Calculated properties

AbbA BaaB In2SSe homobilayer of GaSe-type layers, sequence Se-In-In-S / S-In-In-Se from the bottom up, sites lettered from the bottom, anions in capitals by rev-vdW-DF2 (remark: not checked against measurements; sensitive to the choice of valence shells) => interlayer spacing between the facing atomic planes 2.951 Å
a bilayer of H-WSeTe (Se-W-Te from the bottom) on H-WSeTe (Te-W-Se from the bottom) in AbA BcB stacking, sites lettered from the bottom, anions in capitals by r2SCAN+rVV10 (remark: not checked against measurements) => interlayer spacing between the facing atomic planes 3.197 Å, electrostatic potential step (vacuum above minus below) -64.9 mV, interlayer shear mode of rigid layers 13.8 cm-1, interlayer breathing mode of rigid layers 23.9 cm-1, splitting of the top two valence bands at K 69 meV, mean electrostatic potential at the upper layer's atoms minus the lower's -64.1 mV
monolayer MgCl2 on monolayer GaS (parallel, AbbA BcA stacking), sites lettered from the bottom, anions in capitals, strained to a common lattice by r2SCAN+rVV10 (remark: not checked against measurements) => interlayer spacing between the facing atomic planes 3.186 Å, electrostatic potential step (vacuum above minus below) 98.5 mV, interlayer shear mode of rigid layers 17.9 cm-1, interlayer breathing mode of rigid layers 36.9 cm-1, electron transfer from the lower layer to the upper -2.29 ×10¹² cm⁻²
bilayer of GaSe-type GaInSe2 (Se-In-Ga-Se from the bottom) on ZrSe2 in AbC AccA stacking, sites lettered from the bottom, anions in capitals, strained to a common lattice by rev-vdW-DF2 (remark: not checked against measurements; sensitive to the choice of valence shells) => interlayer spacing between the facing atomic planes 3.049 Å
bilayer of GaSe-type GaInS2 (S-Ga-In-S from the bottom) on SnS2 in AbC AccA stacking, sites lettered from the bottom, anions in capitals, strained to a common lattice by r2SCAN+rVV10 (remark: not checked against measurements) => interlayer spacing between the facing atomic planes 3.106 Å, electrostatic potential step (vacuum above minus below) -390.0 mV, interlayer shear mode of rigid layers 16.9 cm-1, interlayer breathing mode of rigid layers 30.5 cm-1, electron transfer from the lower layer to the upper -1.94 ×10¹² cm⁻²
AbC AcB-stacked antiparallel bilayer MgBr2, sites lettered from the bottom, anions in capitals by rev-vdW-DF2 (remark: not checked against measurements; sensitive to the choice of valence shells) => interlayer spacing between the facing atomic planes 3.261 Å
bilayer of GaSe-type GaInS2 (S-In-Ga-S from the bottom) on HfSe2 in AbC AccA stacking, sites lettered from the bottom, anions in capitals, strained to a common lattice by r2SCAN+rVV10 (remark: not checked against measurements) => interlayer spacing between the facing atomic planes 3.107 Å, electrostatic potential step (vacuum above minus below) 369.3 mV, interlayer shear mode of rigid layers 14.3 cm-1, interlayer breathing mode of rigid layers 28.0 cm-1, electron transfer from the lower layer to the upper 0.59 ×10¹² cm⁻²
1L InS (GaSe type) on polar 1L In2S3 (α-In2Se3 type), 1×1 on 1×1 cells, the polar layer strained to fit, the polar layer's dipole towards GaSe-type InS, which lies on its fourfold side by optB86b-vdW (remark: not checked against measurements) => interlayer spacing between the facing atomic planes 2.910 Å, electrostatic potential step (vacuum above minus below) 1.436 V